With r2SCAN ΔSCF, we obtain for Ge on Al's site next to interstitial O in α-Al2O3 in R-3c (charge -1, atom: Ge with 7 O at 1.86 to 2.27 Å, part of the defect) (remark: such values missed their lab check) a Ge 2p BE shift referenced to the germanium-on-aluminum defect with charge +1 of -0.97 eV, an initial-state contribution to the Ge 2p core-level shift relative to substitutional Ge on the Al site in charge state +1 of -0.79 eV and a final-state screening term in ΔE<sub>B</sub>(Ge 2p) relative to Ge_Al(q = +1) of -0.18 eV.
Calculations on an O atom (bonded to 3 In; 2.74 Å from the defect) at an O vacancy holding one H (charge +1; as H on metal; the missing O was bonded to 3 In; nearest metals In at 1.8 Å, In at 2.1 Å, In at 3.5 Å, In at 3.6 Å and In at 3.6 Å) in amorphous In-Zn-O with In:Zn = 2:1 with r²SCAN (remark: such values missed their lab check; a learned potential made the glass; includes a lasting rearrangement of the glass) yield a ¹⁷O QCC (C_Q) of 5.34 MHz and a quadrupolar asymmetry parameter η<sub>Q</sub> of 0.70.
Calculations on MoOCl4 adsorbed on α-cristobalite SiO2(101) with 2.4 OSiMe3 and 2.4 OH per nm² (coverage 0.61 per nm², intact) with RPA@PBEsol//r2SCAN+rVV10 (remark: not checked against measurements; one of several forms of this termination) yield an adsorption energy, defined as E(adsorbate/surface) − E(surface) − E(free adsorbate) of -0.39 eV.
Calculations on dissociative electron ionisation of an isolated TiI<sub>2</sub> molecule into TiI⁺, atomic iodine and 2 outgoing electrons with PBE0-D3(BJ)//ωB97X-D3(BJ) (remark: not checked against measurements; includes a large, rough spin-orbit shift) yield a thermochemical reaction threshold ΔE(0 K) of 10.44 eV.
Calculations on an O atom (bonded to 3 Ga; 2.86 Å from the defect) at interstitial H (charge -1; as H on metal; nearest metals Ga at 1.6 Å, Ga at 2.1 Å, Ga at 3.0 Å, Ga at 3.1 Å and Zn at 3.3 Å) in amorphous Ga-Zn-O with Ga:Zn = 5:1 with r²SCAN (remark: such values missed their lab check; a learned potential made the glass; usually not the lowest form at this charge; includes a lasting rearrangement of the glass) yield a ¹⁷O QCC (C_Q) of 6.06 MHz and a quadrupolar asymmetry parameter η<sub>Q</sub> of 0.21.
Calculations on the gas-phase reaction Al(N(CH3)2)2(EtCp) → Al(cyclo[C(CH2)CHCHCHCH])(N(CH3)2)2 + CH3 with a collision-limit estimate on r2SCAN-D4//PBE0-D3(BJ) with Lindemann falloff (remark: not checked against measurements) yield a log10 of the upper limit to the rate constant in s⁻¹ at 300 °C in 100 Pa of N<sub>2</sub> of -5.9.
With transition-state theory on ωB97M-V//r2SCAN+rVV10, we obtain for the reaction C4H7O2* + H2 → nPrCOOH + H* at a full inhibitor layer of butanoic acid (bound by nPrCOOH + NH2* → C4H7O2* + NH3; 4.3 per nm²) on a-Si<sub>3</sub>N<sub>4</sub> with an areal density of 4.3 per nm² for NH<sub>2</sub> and 4.3 per nm² for NH (in-plane cell area 1.16 nm², pressure of the gas 10 Pa) (remark: r2SCAN+rVV10 missed its lab check on layers' densities and losses; its edge-sharing tetrahedra may be unusually reactive; one patch of a glass that a learned potential made; the slab has a lower form) an Arrhenius activation energy of the reaction from the adsorbed state at 250 °C of 2.11 eV, a log10 of the rate constant from the adsorbed state in s⁻¹ at 250 °C of -10.5, a decadic logarithm of the reverse reaction rate constant, k in s⁻¹, at 250 °C of -1.7, an E<sub>a</sub>,des of the gaseous product at 250 °C (Arrhenius) of 0.75 eV, a lg(k<sub>des</sub>/s⁻¹) for gaseous product desorption, T = 250 °C of 10.4 and a decadic logarithm of the reaction probability per incident molecule at 250 °C of -23.2.
With B2GP-PLYP-D3(BJ)//ωB97X-D3(BJ), we obtain for the gas-phase DEA reaction GaHFCl + e⁻ → GaFCl + H⁻ (remark: not checked against measurements) a thermochemical reaction threshold ΔE(0 K) of 2.75 eV.
Calculations on the gas-phase reaction TaF4(NH2) → TaF4 + NH2 with a collision-limit estimate on CCSD(T)//PBE0-D3(BJ) (remark: not checked against measurements) yield a common logarithm of an upper bound on the high-pressure-limit rate constant in s⁻¹ at 200 °C of -26.7, a common logarithm of an upper bound on the high-pressure-limit rate constant in s⁻¹ at 300 °C of -18.8 and a common logarithm of an upper bound on the high-pressure-limit rate constant in s⁻¹ at 400 °C of -13.3.
Calculations on the electron-induced dipolar dissociation of gaseous VOBr<sub>3</sub> into Br⁻ and VOBr<sub>2</sub>⁺ with r2SCAN-D4//ωB97X-D3(BJ) (remark: not checked against measurements) yield a thermochemical reaction threshold ΔE(0 K) of 9.02 eV.
Calculations on a Ba substitutional on Ga (Ba<sub>Ga</sub>) in gallium(III) arsenide (GaAs) (charge state -1, Ba relaxed off-center) with HSE06 (remark: its small supercell probably lowers the symmetry; from a small supercell, whose images affect the defect strongly; rough, as an atom is too loosely held to be harmonic) yield a longitudinal force constant between Ba and each of the 3 nearest As atoms neighboring it or its starting site of 5.2 eV/Å² and a Ba–As bond-stretching force constant (4th closest As atom among the neighbours of Ba and of its original site) of 5.3 eV/Å².
With r2SCAN on r2SCAN+rVV10 geometries, we obtain for a surface Ru atom (bonded to H and 9 Ru, and to C of the adsorbate; level with the adsorbate-free surface's top heavy atom) beside intact adsorbed MeCHO on uncovered (0001) face of ruthenium (coverage = 0.99/nm2) (remark: at best metastable, as a reacted form is lower) a ground-state partial charge on Ru from Bader analysis of 0.03 e and a final-state Bader charge of Ru, including the core-hole charge of -0.25 e.
With LDA, we obtain for antipolar o-Hf<sub>0.5</sub>Zr<sub>0.5</sub>O<sub>2</sub> (Pbca) with uncompensated V_O on 1.56% of O sites (zero stress, one Hf<sub>16</sub>Zr<sub>16</sub>O<sub>63</sub> special quasirandom structure (SQS)) (remark: not checked against measurements) an energy relative to the polar o-phase (Pca2_1) of -17.6 meV per formula unit.
Calculations on tBuNH2 adsorbed on bare Ge(100), with buckled dimers (p(2×2)) (molecular adsorbate, areal density 0.78 nm⁻²) with r2SCAN+rVV10 yield a slab deformation energy of 0.15 eV, a ΔE<sub>def</sub> of the adsorbate of 0.06 eV, an interaction energy of the deformed adsorbate and surface of -1.76 eV and a nonlocal dispersion contribution to the adsorption energy of -0.37 eV.
Calculations on one Kr atom on free-standing monolayer h-BN with a six-atom hole (one ring) whose 6 rim atoms each carry one H with transition-state theory on RPBE-D3(0) on r2SCAN+rVV10 geometries (remark: not checked against measurements; rough, by a factor of ten or more; no tunnelling) yield a per-pore rate of crossing the membrane barrier as log₁₀(r/s⁻¹), from the free gas at 25 °C and 1 bar of -26.0 and a per-pore rate of crossing the membrane barrier as log₁₀(r/s⁻¹), from the free gas at 400 °C and 1 bar of -8.2.
Calculations on the reaction Mo(CH2CHCH2)4* → Mo(CH2CHCH2)3* + CH2CHCH2* on Mo(110) with r2SCAN+rVV10//rev-vdW-DF2 (remark: the same calculation in rev-vdW-DF2 missed its lab check) yield an activation energy from the adsorbed reactant of 0.64 eV and an E<sub>TS</sub> − E(gas-phase reactant) of -2.31 eV.
With PBE0-D3(BJ)//ωB97X-D3(BJ), we obtain for the gas-phase dissociative ionization e⁻ + SnH2(iPr) → SnH(iPr)⁺ + H + 2 e⁻ (remark: not checked against measurements) a thermochemical reaction threshold ΔE(0 K) of 9.49 eV.
With rev-vdW-DF2, we obtain for solid In2(C7H8NO)2(Me)4 (C7H8NO has SMILES CC([O-])c1ccccn1) (molecular crystal, space group P2/c, 2 formula units per primitive cell, hypothetical packing copied from the Ga analogue) an average length of the In–N bonds of 2.451 Å, an average length of the In–O bonds of 2.234 Å, an average length of the In–C bonds of 2.184 Å, a shortest intermolecular H···H distance of 2.24 Å, a shortest intermolecular C···C distance of 3.38 Å and a shortest intermolecular d(C···H) of 2.88 Å.
With rev-vdW-DF2, we obtain for dissociation of adsorbed SiHOCH<sub>3</sub> into SiOCH<sub>3</sub>* and H* on Si-terminated NbSi<sub>2</sub>(10-12) (remark: this method missed its lab check; the surface itself rearranges) an activation energy from the adsorbed reactant of 0.09 eV.
With ωB97M-V//PBE0-D3(BJ), we obtain for the gas-phase reaction BEt3 + H2S → BEt2(SH) + C2H6 (remark: not checked against measurements) a ΔrH(298 K) of -80.3 kJ/mol, a Δ<sub>r</sub>G (298 K, 1 bar) of -81 kJ/mol, a Δ<sub>r</sub>G (500 K, 1 bar) of -81 kJ/mol and a Δ<sub>r</sub>G (700 K, 1 bar) of -82 kJ/mol.
With CCSD(T)//ωB97X-D3(BJ), we obtain for NH<sub>2</sub>⁻ formation from gaseous Hf(NH<sub>2</sub>)<sub>2</sub> by electron-induced ion-pair dissociation, leaving Hf(NH<sub>2</sub>)⁺ (remark: not checked against measurements; the spin-orbit correction may lower a closed shell slightly too much) a thermochemical reaction threshold ΔE(0 K) of 10.07 eV.
With ωB97M-V//r2SCAN+rVV10, we obtain for the reaction Ru(chd)(CO)3 → RuC9H8O3* (in which its C bonds to the surface's O; Ru(chd)(CO)3 = tricarbonyl(1,3-cyclohexadiene)ruthenium) on hydroxylated monoclinic ZrO2(-111), with 4.5 bridging OH per nm² (1.33 nm² cell) (remark: not checked against measurements) an E(adsorbed products) − E(separated reactants) of -0.39 eV.
With HSE06//r2SCAN+rVV10, we obtain for initially bare Si(100), with buckled dimers (p(2×2)), after adsorbing 0.8 HCl per nm² (1.18 nm² cell) (remark: r2SCAN+rVV10 missed its lab check on level shifts) a ΔE<sub>vac</sub> vs. the unmodified surface (referenced to the potential deep in the slab) of 0.09 eV.
Calculations on the reaction AlH(N(CH3)2)2* → AlH(N(CH3)2)* + N(CH3)2* on Al/Co-terminated CoAl(110) with harmonic transition-state theory on optB88-vdW//rev-vdW-DF2 (remark: the same calculation in rev-vdW-DF2 missed its lab check on barriers) yield a log10 of the rate constant of the forward reaction in s⁻¹ at 200 °C of 6.4, a log10 of the rate constant of the forward reaction in s⁻¹ at 300 °C of 7.7, a log10 of the rate constant of the forward reaction in s⁻¹ at 400 °C of 8.6, a base-10 logarithm of the per-site reverse rate constant in s⁻¹ at 300 °C and unit coverages of 9.1 and a common logarithm of the reaction probability per molecule striking the surface from the gas at 300 °C of 0.0.
With HSE06 ΔSCF on r2SCAN geometries, we obtain for an O atom (neighbours In at 2.05 Å (which has 4 O), In at 2.07 Å (5 O), In at 2.11 Å (5 O); 2.75 Å from the defect) at an O vacancy (charge 0; the missing O was bonded to 3 In; nearest metals In at 1.9 Å, In at 2.5 Å, In at 2.5 Å, In at 3.1 Å and In at 3.3 Å) in amorphous In-Zn-O with In:Zn = 5:1 (remark: not checked against measurements; a learned potential made the glass; it may ionize in a larger cell) a core-electron binding energy shift ΔCEBE of O 1s from the O mean in the defect-free film of -0.41 eV.
With HSE06 on r2SCAN geometries, we obtain for a Ga atom (neighbours O at 1.87, 1.88 and 1.97 Å; nearest metal Zn at 3.06 Å; 1.84 Å from the defect) with the most spin in its sphere at an O vacancy (charge +1; the missing O was bonded to 1 In, 1 Ga and 2 Zn; nearest metals Ga at 1.8 Å, Zn at 1.9 Å, In at 2.5 Å, Zn at 2.8 Å and Ga at 3.6 Å) in amorphous InGaZnO4 (cooled at 3 K/ps) (remark: not checked against measurements; a learned potential made the glass; it may ionize in a larger cell; this method's Ga and In couplings were 30 to 70% too small in two measured radicals; the isotropic part lacks core polarization; this form is never the stable one in HSE06) a Ga-69 isotropic HFCC of 2596 MHz, a principal value of A(⁶⁹Ga) with the smallest magnitude of 2537 MHz, an intermediate-magnitude principal value of the ⁶⁹Ga hyperfine tensor of 2539 MHz and a largest-magnitude principal value of the ⁶⁹Ga hyperfine tensor of 2712 MHz.
With r2SCAN+rVV10, we obtain for the reaction O-H* + MoCl5 → O-MoCl4* + HCl at a full inhibitor layer of aniline (bound by aniline + OH* → C6H6N* + H2O; 2.7 per nm²) on amorphous TiO2 with 4.1 OH per nm² (1.46 nm² cell) (remark: not checked against measurements; from a constrained structure, not a true saddle; one patch of a glass that a learned potential made; the products lie above the transition state) an apparent activation energy relative to the separated reactants of -0.59 eV and an inhibitor-induced shift in transition-state energy (inhibited minus uninhibited surface, each at its best site) of 0.39 eV.
With PBE0-D3(BJ), we obtain for gaseous GaMe3(thf) (thf: tetrahydrofuran) a dipole moment μ of 4.22 D, a HOMO energy level of -6.74 eV, a calculated frontier orbital energy gap of 6.36 eV, a zero-point correction of 593.5 kJ/mol, a S°(298 K) of 496 J/(mol K) and an ω of the strongest IR band (harmonic) of 736 1/cm.
With ωB97X-D3(BJ), we obtain for the gas-phase silylation TaBr5 + SiH2Cl2 → Ta(SiHCl2)Br4 + HBr an entropy of reaction at 298 K and 1 bar of -11.9 J/(mol K) and a ΔZPE_rxn of -5.7 kJ/mol.
With optB86b-vdW, we obtain for a bilayer of α-In2Se3-type Ga2Se3 (fourfold side down) in AbBcA CaAbC stacking (atomic planes listed from the bottom, A/B/C for anions and a/b/c for cations) (remark: not checked against measurements; rough, as the gap is nearly or fully closed) a VBM relative to the vacuum level above of -6.141 eV and a conduction band minimum relative to the top vacuum level of -6.092 eV.
With HSE06 (relaxed in HSE06) + transition-state theory with r2SCAN prefactors, we obtain for hydrogen interstitial (H_i) in a-In-Ga-Zn-O with In:Ga:Zn = 1:3:6 (154-atom supercell, sample 4) (remark: a learned potential made the glass; the activation energy is too high, to judge by measurements) a base-10 logarithm of the defect diffusivity in cm²/s at 100 °C in the +1 charge state of -15.0, a base-10 logarithm of the defect diffusivity in cm²/s at 200 °C in the +1 charge state of -12.0, a base-10 logarithm of the defect diffusivity in cm²/s at 300 °C in the +1 charge state of -10.2 and a base-10 logarithm of the defect diffusivity in cm²/s at 400 °C in the +1 charge state of -8.9.
With a collision-limit estimate on CCSD(T)//PBE0-D3(BJ), we obtain for the gas-phase reaction W(CO)5(NCMe) → W(CO)5 + MeCN (NCMe: acetonitrile) (remark: not checked against measurements) a common logarithm of an upper bound on the high-pressure-limit rate constant in s⁻¹ at 200 °C of 2.3, a common logarithm of an upper bound on the high-pressure-limit rate constant in s⁻¹ at 300 °C of 5.1 and a common logarithm of an upper bound on the high-pressure-limit rate constant in s⁻¹ at 400 °C of 7.1.